gas-phase dissociation PdMe⁺ → Pd + CH3⁺
functional: ωB97M-V//ωB97X-D3(BJ)
remark: not checked against measurements
dissociation energy (T = 0 K): 3.56 eV

gas-phase oxidative addition Ru(chd)(CO)2 + Si2H6 → Ru(SiH3)2(chd)(CO)2, chd: 1,3-cyclohexadiene
functional: ωB97X-D3(BJ)
Hirshfeld stockholder charge of the first reactant's ruthenium atom: 0.30 e
length of the reacting Si–Si bond in the second reactant: 2.33 Å
order of the reacting silicon-silicon bond in the second reactant from Mayer analysis: 0.95
Hirshfeld partial charge on Si at the reaction site of the second reactant: 0.2 e

amorphous In-Ga-Zn oxide (In:Ga:Zn = 3:1:2), Ga atom (bonded to 4 O; 2.88 Å from the defect) at interstitial H (charge +1; as a hydroxyl; nearest metals Zn at 2.4 Å, In at 2.5 Å, Ga at 2.6 Å, Ga at 2.9 Å and In at 2.9 Å)
functional: LAK on r2SCAN geometries
remark: such values missed their lab check; a learned potential made the glass; includes a lasting rearrangement of the glass
NQCC C_Q for Ga-71: -13.7 MHz

amorphous InGaZnO$_4$, O atom (bonded to 2 In and 1 Zn; to 3 In and 1 Zn without the defect; 2.26 Å from the defect) at interstitial H (charge -1; as a hydroxyl; nearest metals Ga at 2.7 Å, In at 2.8 Å, In at 2.8 Å, Zn at 2.9 Å and In at 2.9 Å)
functional: r2SCAN meta-GGA
remark: such values missed their lab check; a learned potential made the glass; it may ionize in a larger cell; metals trap two of the electrons, and in HSE06 such forms are almost never as stable as charge +1
oxygen-17 quadrupolar coupling C_Q: 4.47 MHz
quadrupolar asymmetry parameter η$_Q$: 0.27

TaIrTe4 (Pmn21), r2SCAN structure, axes a < b < c
functional: LAK
remark: without dispersion, so weakly bound layers or chains may lie too far apart; its Fermi surface is small, so slight doping could change this greatly
G/A (ballistic) across (111): 0.0585 ×10¹⁵ S/m²

Al(CH$_3$)F$_2$* on Al/Ni-terminated NiAl(110)
functional: detailed balance with unit sticking on r2SCAN+rVV10//rev-vdW-DF2
remark: the same calculation in rev-vdW-DF2 missed its lab check on binding energies
desorption rate constant at 200 °C, log10(k/s⁻¹): -3.6
desorption rate constant at 300 °C, log10(k/s⁻¹): 0.1
desorption rate constant at 400 °C, log10(k/s⁻¹): 2.6

gaseous CdF, name: cadmium monofluoride
functional: PBE0-D3(BJ)//ωB97X-D3(BJ)
remark: not checked against measurements
IE_v: 9.15 eV
adiabatic ionization energy: 9.06 eV
vertical electron affinity (VEA): 1.92 eV
EA (adiabatic): 2.06 eV
VDE of the anion: 2.26 eV

S at the [1$\bar{1}$00](11$\bar{2}$4) STGB in hcp Ru (tilt axis [1$\bar{1}$00], boundary plane (11$\bar{2}$4)), one solute atom per 0.65 nm²
functional: DFT (PBEsol)
remark: only its sign in r2SCAN was checked against measurements
Rice-Wang change in work of separation per solute atom, solute at its most stable site on either fracture surface (negative if embrittling): -2.20 eV

hexafluorobutadiene adsorbed on bare NiSi(010), in the setting Pnma, whose b is the shortest axis, coverage 0.89 per nm², intact
functional: vdW-DF2
remark: not checked against measurements; the thin slab distorts; the surface is metastable, as it has a lower form; at best metastable, as a reacted form is lower in r2SCAN+rVV10
electronic adsorption energy ΔE$_{ads}$, exothermic negative: -1.73 eV

cesium (Cs) (P6$_3$/mmc), r2SCAN structure
functional: r2SCAN + SOC + Boltzmann transport with a constant mean free path
remark: the same calculation in r2SCAN missed its lab check
ordinary Hall coefficient R$_0$ at 295 K in a weak field parallel to a (negative for electron-like carriers): -7.49 ×10⁻¹⁰ m³/C
ordinary Hall coefficient R$_0$ in the low-field limit (T = 295 K, H ∥ c, negative for electrons): -6.81 ×10⁻¹⁰ m³/C
ordinary Hall effect (OHE) coefficient averaged over orientations at 295 K (weak field, negative for electrons): -7.26 ×10⁻¹⁰ m³/C

amorphous oxide with a metal composition of In:Ga:Zn = 1:3:6, In atom (with a share of the trapped electrons; neighbours O at 2.19, 2.19, 2.25, 2.25 and 2.28 Å; nearest metal Zn at 3.01 Å; 3.05 Å from the defect) at interstitial H (charge -1; as a hydroxyl; nearest metals Ga at 2.3 Å, Zn at 2.4 Å, Zn at 2.7 Å, Zn at 2.8 Å and In at 3.0 Å)
functional: r2SCAN meta-GGA
remark: not checked against measurements; a learned potential made the glass; metals trap two of the electrons, and in HSE06 such forms are almost never as stable as charge +1; without the cell's charged background, about 0.2 eV higher per unit of positive charge; with the core hole its sign may differ
initial-state indium 1s core-electron binding energy minus its mean value in the film without defects: 0.22 eV
initial-state indium 1s core-electron binding energy minus that of the same atom without the defect: 0.37 eV

acid hydrolysis of the Si–Si bond in the silicon cluster model SiH(SiH$_3$)$_2$-SiH$_3$ by H$_3$O⁺ in aqueous solution, 3 further explicit waters, etchant at 1 mol/L, direct path with no adduct
functional: r2SCAN-D4/SMD//B3LYP-D4
remark: this method missed its lab check; probably too high, as the hydronium must stay beside the bond
Gibbs free energy barrier at 25 °C (largest rise from the reactants or any preceding minimum): 183.6 kJ/mol
log₁₀(k$_{TST}$/s⁻¹) per bond (25 °C, [etchant] = 1 M): -19.4

amorphous Si$_3$N$_4$, surface groups: 4.3 NH$_2$/nm² + 4.3 NH/nm², reaction N-H* + Ru(PhEt)(Et-chd) → N-Ru(Et-chd)(PhEt·H)* (Ru(PhEt)(Et-chd) = (1-ethyl-1,4-cyclohexadiene)(ethylbenzene)ruthenium) at a full inhibitor layer of acetic acid (bound by AcOH + NH2* → C2H3O2* + NH3; 4.3 per nm²), less one molecule per cell,, 1.16 nm² cell
functional: HSE06-D3(BJ)//r2SCAN+rVV10
remark: not checked against measurements; a spectator ligand has slipped on or left its metal; an unconfirmed saddle; crowded by its periodic images; its edge-sharing tetrahedra may be unusually reactive; one patch of a glass that a learned potential made; the slab has a lower form
activation energy from the adsorbed state: 2.83 eV

OH-terminated amorphous Al$_2$O$_3$ (7.2 OH nm⁻²), reaction [C2H3O2]* + Ru(tmm)(CO)3 → [C2H3O2]Ru(tmm)(CO)2* + CO (Ru(tmm)(CO)3 = tricarbonyl(trimethylenemethane)ruthenium) at a full inhibitor layer of acetic acid (bound by AcOH + OH* → C2H3O2* + H2O; 5.4 per nm²), less one molecule per cell,, 1.11 nm² cell, gas at 10 Pa
functional: transition-state theory on HSE06-D3(BJ)//r2SCAN+rVV10
remark: not checked against measurements; an unconfirmed saddle; one patch of a glass that a learned potential made; the reference layer relaxed to a lower form; the slab has a lower form; with estimated vibrations
E$_a$(from adsorbed state, 250 °C) in the Arrhenius rate law: 1.88 eV
log10(k/s⁻¹) from the adsorbed state at 250 °C: -6.1
log10(k_−1/s⁻¹) for the reverse step at 250 °C: 5.1
log10 of the reactive sticking probability at 250 °C: -18.9

α-cristobalite SiO$_2$(101) surface with 4.9 single silanol groups per nm², gain peak (mostly the O-H stretch of hydrogen-bonded OH bonded to Si; the 2nd highest in wavenumber of 3 such) in the infrared difference spectrum (after less before, reacting groups only, field normal to the surface, 20 cm-1 line width) of the step O-H* + Si(nPr)(OMe)3 → O-Si(nPr)(OMe)2* + MeOH, 1.6 nm² cell
functional: r2SCAN+rVV10
remark: not checked against measurements; the product may have lower forms
gain in integrated IR intensity per cell, taken as that of one line of matching height: 130 km/mol

bixbyite In2O3 (Ia-3), As on In's site, S6-symmetric In site, charge +2, no free-carrier scattering, 1e20 defects/cm³
functional: PBEsol (partly with r2SCAN force constants) + T-matrix and Boltzmann transport
remark: the same calculation in r2SCAN missed its lab check on dopants that give free carriers; the defect's scattering is probably a little low
lattice contribution to thermal conductivity at 300 K including boundary scattering with L$_b$ = 20 nm: 3.35 W m⁻¹ K⁻¹
lattice contribution to thermal conductivity at 300 K including boundary scattering with L$_b$ = 100 nm: 5.57 W m⁻¹ K⁻¹
lattice contribution to thermal conductivity at 300 K including boundary scattering with L$_b$ = 1000 nm: 9.38 W m⁻¹ K⁻¹

unsupported (111) nanosheet comprising 5 cationic layers of orthorhombic Pca21-Hf$_{0.5}$Zr$_{0.5}$O$_2$, polar axis c, Hf and Zr in alternate planes, at -3% biaxial strain, with 1 × (OH⁻ added on the positive face and H⁺ added on the negative face) per 43 Å² cell
functional: LDA on r2SCAN+rVV10 geometries
remark: not checked against measurements; sensitive to the arrangement of H
vacuum level of the positively polarized surface relative to the negatively polarized surface: 0.06 eV

4H-silicon carbide (P6$_3$mc), W hopping between interstitial positions, path: the lowest for long-range travel within one plane, charge 0
functional: HSE06 hybrid DFT
remark: a rival form or path lies close; not checked against measurements
migration volume ΔV$_m$ = ∂E$_m$/∂P: 6.4 Å^3
biaxial strain sensitivity of the activation energy for migration, (001) plane, tension positive: 53 meV/%
minimum strain derivative of the migration barrier over orientations, uniaxial stress along [100] (tensile strain positive): -62 meV/%
max. dE_m/dε over orientations (uniaxial stress ∥ [100], tensile ε > 0): 103 meV/%

pristine Cu(111), reaction C5H7O2* + NH3 → Hacac + NH2* at a full inhibitor layer of acetylacetone (enol) (bound by Hacac → C5H7O2* + ½ H2; 2.7 per nm²), 1.48 nm² cell
functional: rev-vdW-DF2//r2SCAN+rVV10
remark: r2SCAN+rVV10 missed its lab check on layers' densities and losses; includes a rearrangement of the surface; other bonds change too
activation energy from the adsorbed state: 0.83 eV

V_N near the interfaces of Si$_3$N$_4$ on polar-terminated Al$_{0.25}$Ga$_{0.75}$N, 1.8 Å into the amorphous Si3N4 from interface 2, the N face, (000-1), of Al0.25Ga0.75N against Si3N4, at a site bonded to 3 Si
functional: r2SCAN meta-GGA
remark: one site in one model; the same calculation in HSE06 missed its lab check
U_eff (q = +2): 0.73 eV

SiBCN (amorphous, 8 at% H, model formula Si$_{28}$B$_{24}$N$_{54}$C$_8$H$_{10}$), reaction Si-C + HF → Si-F + H-C of one molecule with one Si-C bond, at one 1.96 Å bond picked as typical, with the attacked Si bonded to 3 N and 1 C, and the leaving C to 1 B and 3 Si at angles of 80°, 108° and 134° to the bond, in the product
functional: r2SCAN+rVV10
remark: the glass is a bond-switching model; other bonds change too; the molecule splits at another bond first
Si(attacked)–C(leaving) distance: 3.42 Å
distance of the molecule's fluorine atom from the attacked silicon atom: 1.64 Å
d(F_molecule–H_transferred): 3.42 Å
separation between the departing carbon and the hydrogen being transferred: 1.10 Å

Si(100) 2×1 with both atoms of every dimer bearing one Br, etch step (*Si)2(*SiBr)SiBr + Br(g) → (*Si)(*SiBr)SiBr2 + *Si• (Br• breaking the Si-Si back bond), 1.18 nm² cell
functional: HSE06-D3(BJ)//r2SCAN+rVV10 with a ωB97M-V cluster correction
remark: not checked against measurements; without the halogen atom's spin-orbit coupling
adsorption energy of the unreacted molecule (negative = exothermic): -0.25 eV

wurtzite-type GaN with zinc substituted on 8.33% and zirconium on 8.33% of the cation sites, (0001) film at -2% biaxial strain, one quasi-random Ga40Zn4Zr4N48 cell
functional: r2SCAN meta-GGA
remark: not checked against measurements
longitudinal sound velocity v$_{33}$^D: 7.80 km/s

tungsten (W) (Im$\bar{3}$m), He trapped at a vacancy, He next to 14 W
functional: RPBE on rescaled r2SCAN geometries
remark: not checked against measurements
interstitial He–vacancy binding energy without zero-point correction (positive = attractive): 4.78 eV
E$_b$(He–vacancy) for interstitial He (positive = bound, incl. r²SCAN ZPE): 4.78 eV

gas-phase dissociation SiF2(SMe)⁺ → SiF(SMe)⁺ + F
functional: ωB97M-V//ωB97X-D3(BJ)
remark: not checked against measurements
dissociation energy (T = 0 K): 6.08 eV

W vacancy on Si-terminated W5Si3-type W5Si3(100), ideal cut, lowest-energy termination
functional: RPBE
remark: the same calculation in r2SCAN missed its lab check on pure metals' adatoms; may not be converged with the cell's size; uses lower magnetic states in which it wasn't relaxed
migration energy barrier in the [001] direction: 1.50 eV
effective diffusion barrier along [001], formation energy plus migration barrier, stoichiometric crystal at 300 °C: 1.95 eV

formation of [GaCl$_2$]⁻ together with rearranged [NSi$_2$H$_6$]⁺ by electron impact on GaCl$_2$(NSi$_2$H$_6$)(g)
functional: CCSD(T)//ωB97X-D3(BJ)
remark: not checked against measurements
thermochemical threshold at 0 K: 6.76 eV

aluminum arsenide (AlAs), Li replacing Al
functional: DD-RSH-CAM
ε(2-/-) − E$_v$: 0.81 eV
E$_c$ − ε(2-/-): 1.43 eV

gas-phase negative ion formation via e⁻ + ZrOBr2 → ZrBr2⁻ + O
functional: CCSD(T)//ωB97X-D3(BJ)
remark: not checked against measurements; a ground state's spin is unsure
thermochemical threshold at 0 K: 6.07 eV

gaseous WO2(NH2), name: amidodioxotungsten
functional: ωB97M-V//ωB97X-D3(BJ)
W 5d contribution to the orbital from which the electron is removed in vertical ionisation: 55 %
W 6s contribution to the orbital from which the electron is removed in vertical ionisation: 29 %
O 2p contribution to the orbital from which the electron is removed in vertical ionisation: 10 %
rms radius of the orbital vacated by ionization without geometry relaxation: 1.4 Å

Ru adatom on free-standing O-doped 1H-WS$_2$ monolayer (one upper-face S replaced by O)
functional: rev-vdW-DF2 on r2SCAN+rVV10 geometries
remark: not checked against measurements; assumes that the spin changes freely
activation energy for passing through the sheet from above, starting from the landing site: 3.22 eV
activation energy for passing through the sheet from below, starting from the landing site: 3.62 eV

the reaction CH3CH2CH2CH3* → CH3CH2CH2CH2* + H* on Pt(111)
functional: r2SCAN+rVV10//rev-vdW-DF2
remark: the same calculation in rev-vdW-DF2 missed its lab check
activation energy from the adsorbed reactant: 0.60 eV
saddle-point energy with respect to the gaseous reactant: -0.13 eV